{"formula": "p(2×2) asymmetric-dimer phase of clean Si₀.₅Ge₀.₅(100)", "case": "surface Ge atom (bonded to 3 Si, and to Si of the adsorbate; 0.5 Å below the adsorbate-free surface's top heavy atom) beside reacted SiCl4 (split into Cl3Si (on Ge) and Cl (on Si)), 0.82 nm⁻² coverage", "xc": "r²SCAN+rVV10", "remark": "one random arrangement of the alloy; other products may be lower", "shortest bond length Ge-Si [Å]": 2.40, "longest bond length Ge-Si [Å]": 2.45, "bond length Ge-Si (to the adsorbate) [Å]": 2.35}